Task: estimate the HSE12 result for BaBiN3 in Pm-3m (on the lattice of BaBiO3).
Answer: density of states within about 0.2 eV of the Fermi level 0.790 states/eV per atom, elastic constant C11 218.9 GPa, elastic constant C12 37.94 GPa and elastic constant C44 -56.85 GPa

Q: What does HISS give for D03 triiron aluminide (remark: doubtful: the cells may be in different spin or electronic states, so their differences needn't come from the stated change)?
A: The density of states within about 0.2 eV of the Fermi level is 0.383 states/eV per atom, the spin polarisation near the Fermi level is -45.68 % and the largest spin moment on one atom is 3.253 μB.
Experimentally, it has an ordered moment of 2.14 μB (D03, for Fe, the other Fe site, not Fe1).

Task: estimate the r²SCAN-L result for the Nb-Re-Mo compound Nb4ReMo in Cmmm, No. 65 (at 4.5 GPa).
Answer: density of states within about 0.2 eV of the Fermi level 0.579 states/eV per atom

Task: estimate the r2SCAN meta-GGA result for the Cr-Ni compound CrNi8 in I4/mmm, No. 139.
Answer: density of states within about 0.2 eV of the Fermi level 1.166 states/eV per atom, spin polarisation near the Fermi level -11.47 % and largest spin moment on one atom 2.602 μB